Calculated properties

- MgZnO$_2$ (P2/m, No. 10), N$_{\mathrm{O}}$ defect (next to 4 Mg and 2 Zn), 1 out of 16: DFT-HSE06 calculated widest gap in the density of states around E$_F$ 2.473 eV, calculated electronic gap between occupied and empty levels 0.000 eV, total spin moment per cell 1 μ_B, maximum site-projected spin moment 0.461 μ_B; vs lab value: Mg0.5Zn0.5O (alloy): band gap = 4.5 eV (film)
- P$_2$WO$_8$ (P$\bar{3}$m1, No. 164), isolated sheet, 1-layer: DFT-PBEsol calculated band-gap energy 1.63 eV
- PdIn$_2$ (Fm$\bar{3}$m, No. 225): TM (remark: doubtful: it includes the strain energy of another functional's geometry) formation enthalpy -0.38 eV per atom
- Ca$_3$Zn$_4$ (C2/m, No. 12), Li$_{\mathrm{Zn}}$ defect (8-fold site), 1 out of 20: r2SCAN+SOC (remark: doubtful: it includes the strain energy of another functional's geometry) ΔE$_{sub}$ 0.56 eV
- Y3Pd3ZnCd2 (Amm2): DFT-r2SCAN theoretical density 7.718 g/cm^3, avg. NN distance r$_{NN}$ 2.786 angstrom, lattice parameter a 3.867 angstrom, unit-cell edge length b 12.95 angstrom, unit-cell parameter c 7.529 angstrom, average bond length from Zn to its 4 closest atoms 2.690 angstrom
- KRh$_2$P$_2$(100) slab (I4/mmm, No. 139), 5.8 Å thick film: r2SCAN+D3(BJ)-ATM surface energy σ 1.31 J m-2
- CrNbCN (R3m, No. 160): DFT-r2SCAN formation enthalpy -0.66 eV per atom
- Ca$_2$Mg$_4$Zn(0001) slab (R$\bar{3}$m, No. 166), 7.4 Å thick film: DFT (LDA) (remark: doubtful) work function φ 3.78 eV
- Ag5Al, (11-20) film, about 9 Å thick ({110} on the underlying cubic axes): DFT-r2SCAN work function φ 4.24 eV
- CoV (P6$_3$/mmc, No. 194): PBEsol+DMFT largest paramagnetic-state d-shell local moment at long times 0.559 μ_B, largest equal-time local magnetic moment of any d shell 1.983 μ_B, quasiparticle mass enhancement factor m*/m$_b$ 1.498
- SbTaO$_4$ (Pnna, No. 52): SOGGA11-X calculated widest gap in the density of states around E$_F$ 6.009 eV, calculated electronic gap between occupied and empty levels 6.009 eV; vs lab value: SbTaO4 (phase not stated): band gap = 3.7 eV (powder)
- β-MgMoO$_4$, Ta$_{\mathrm{Mo}}$ defect (site 2 of 2), 1 out of 4: DFT-HSE06 ΔE$_{sub}$ 0.07 eV
- CdZn$_2$O$_3$ (Cc, No. 9): DD-RSH-CAM calculated widest gap in the density of states around E$_F$ 2.639 eV, calculated electronic gap between occupied and empty levels 2.639 eV
- Si$_3$CSn$_2$ (Cm, No. 8): DFT-PBEsol density of electronic states g(E) within roughly 0.4 eV on either side of the Fermi level 0.114 states/eV per atom
- AgCd$_2$AlO$_4$ (I$\bar{4}$2m, No. 121): DFT-r2SCAN formation enthalpy -1.63 eV per atom
- SrCo$_2$N$_2$ (I4/mcm, No. 140): PET-OMat-S (machine-learned potential) atomic volume 15.5 Å^3/atom
- CaCdI$_4$ (C2/m, No. 12), isolated sheet, 1-layer: GW (G0W0 from r2SCAN) calculated band-gap energy 5.00 eV
- Hf2IrNi3Si4 (P-4m2), Zr substituting for Hf, 1 in 8: DFT-r2SCAN density of electronic states g(E) within roughly 0.4 eV on either side of the Fermi level 0.317 states/eV per atom
- TiW$_3$N$_4$ (Imm2, No. 44), V$_{\mathrm{N}}^{0}$ defect (next to 2 Ti and 4 W), cell size N$_{atoms}$ = 32: r2SCAN+SOC density of electronic states g(E) within roughly 0.4 eV on either side of the Fermi level 0.350 states/eV per atom
- TiMo$_2$NbC$_4$ (P$\bar{1}$, No. 2), Nb$_{\mathrm{Mo}}^{0}$ defect, 32-atom simulation cell, with respect to the elemental phases: DFT-PBEsol formation enthalpy -1.12 eV
- Ba$_2$SrTi$_3$O$_9$ (Cmm2, No. 35): DFT-PBEsol calculated widest gap in the density of states around E$_F$ 1.833 eV, calculated electronic gap between occupied and empty levels 1.833 eV
- LaLuO$_3$(11$\bar{2}$0) slab (P3m1, No. 156), 7.5 Å thick film: DFT-r2SCAN valence band maximum below the vacuum level 4.30 eV
- MoRh$_2$Zn(110) slab (P4/mmm, No. 123), 7.9 Å thick film: DFT-PBEsol work function φ 4.78 eV
- HfPdSb (Pnma, No. 62): TM density of electronic states g(E) within roughly 0.4 eV on either side of the Fermi level 0.429 states/eV per atom